HSE06 predicts that AgThCuS3 (Cmcm) has a calculated minimum vertical band gap of 2.787 eV.